At the r2SCAN+rVV10 with HSE06 band edges level, a magnesium interstitial in ordered MgTe0.5Se0.5 (P3m1) (in the growth limit that most favours this defect) (remark: further charges may be stable) shows a charge-state +2 formation energy (E_F at the VB maximum) of -2.11 eV.
At the r2SCAN+rVV10 level, BaWS4 (011) (P21/c) (terminated by S over S, Ba, W and S, from the bulk band edges) shows an ionization energy of 6.28 eV.
At the r2SCAN with HSE06 band edges level, interstitial Na in NaYRuH6 (F-43m) (in the growth that favours it most) shows a charge-state +1 formation energy (E_F at the VB maximum) of -1.53 eV and a charge-state 0 formation energy (E_F at the VB maximum) of 2.35 eV.
At the r²SCAN level, BiZr2O2 (103) (I4/mmm) (terminated by O over Zr) shows a surface energy σ of 0.94 J/m².
According to r2SCAN with HSE06 band edges, a substitutional magnesium impurity at the sodium site in NaLaGa4S8 (Fddd) has a donor level (0/+) above E_v of 3.13 eV and a donor level (0/+) below E_c of 0.10 eV.
At the HSE level, F on O's site next to a vacancy of Zr in HfZrO4 (Pc) (an ordered alloy) (remark: F_O–v_Zr can rearrange into a lower defect; v_Zr can rearrange into a lower defect) shows an E_bind for (F_O–V_Zr)[-] formed from F_O[+] + V_Zr[2-] (> 0 is attractive) of 1.12 eV and an E_bind for (F_O–V_Zr)[3-] formed from F_O[+] + V_Zr[4-] (> 0 is attractive) of 1.58 eV.
According to HSE, the (103) surface of Th2N2Te (I4/mmm) (ending in N over Th2Te, from the bulk band edges) has an ionization energy of 4.57 eV.
According to r2SCAN+rVV10, the (001) surface of Ba3SnP3 (P21/c) (ending in Ba over Ba and Sn) has a vertical relaxation of surface barium (negative towards the centre of the slab) of -0.11 Å.
At the r2SCAN+rVV10 with HSE06 band edges level, antisite potassium on the zinc sublattice in K4ZnAs2 (R-3m) (in the growth limit that most favours this defect) shows an energy of defect formation with the Fermi level at the gap centre of 0.59 eV.
At the r²SCAN level, Zr6CO (10-10) (P-31c) (terminated by a half layer of Zr4O2 over Zr4C) shows a surface energy σ of 1.87 J/m².
According to r²SCAN, Ba6ZrO8 (110) (Fm-3m) (terminated by a half layer of Ba over 2 O) has a surface energy σ of 0.71 J/m².
At the r2SCAN with HSE06 band edges level, a substitutional manganese impurity at the gallium site in Sr3Ga3SbSi2O14 (P321) (remark: further charges may be stable) shows a number of unpaired spins in charge state +2 of 2, a number of unpaired spins in charge state +1 of 3, a number of unpaired spins in charge state 0 of 4, a number of unpaired spins in charge state -1 of 5 and a number of unpaired spins in charge state -3 of 5.